First-principles data

At the PBEsol on HSE06 geometries level, interstitial H (charge +1; 0.2 Å into the Si from the interface; nearest its centre are H at 0.0 Å, Si at 1.6 Å and Si at 1.7 Å) in a stack of SiO₂/Si(001) stack (structure 2) (remark: atoms' shifts narrowly missed their lab check; one small model of the interface; includes a wider rearrangement of the stack; atoms move off their sites) shows an initial-state Si 2p binding-energy shift caused by the defect (one atom 1.6 Å from the defect's centre) of 0.90 eV, an initial-state Si 2p binding-energy shift caused by the defect (one atom 1.7 Å from the defect's centre) of 0.95 eV, an initial-state O 1s binding-energy shift caused by the defect (one atom 2.5 Å from the defect's centre) of 0.74 eV, an initial-state O 1s binding-energy shift caused by the defect (one atom 2.6 Å from the defect's centre, the lower in value of 2 sorts there) of 0.77 eV, an initial-state O 1s binding-energy shift caused by the defect (one atom 2.6 Å from the defect's centre, the higher in value of 2 sorts there) of 0.85 eV and an initial-state Si 2p binding-energy shift caused by the defect (one atom 3.0 Å from the defect's centre, the lower in value of 2 sorts there) of 0.59 eV. At the PBEsol on HSE06 geometries level, a Si dangling bond (backed by three Si) (charge 0; spin moment 1 μB; 0.7 Å into the Si from the Si/SiO2 interface at the channel's upper face; nearest its centre are Si at 0.0 Å, Si at 2.3 Å and Si at 2.3 Å) in a stack of La-incorporated HfO₂/SiO₂ on Si(001) (remark: atoms' shifts narrowly missed their lab check; one small model of the interface) shows an initial-state Si 2p binding-energy shift caused by the defect (one atom 0.0 Å from the defect's centre) of 0.30 eV, an initial-state Si 2p binding-energy shift caused by the defect (mean over 2 atoms 2.3 Å from the defect's centre) of 0.10 eV, an initial-state Si 2p binding-energy shift caused by the defect (one atom 2.4 Å from the defect's centre) of -0.04 eV, an initial-state O 1s binding-energy shift caused by the defect (one atom 3.2 Å from the defect's centre) of -0.03 eV, an initial-state Si 2p binding-energy shift caused by the defect (mean over 2 atoms 3.4 Å from the defect's centre) of 0.04 eV and an initial-state O 1s binding-energy shift caused by the defect (mean over 2 atoms 3.5 Å from the defect's centre) of 0.00 eV.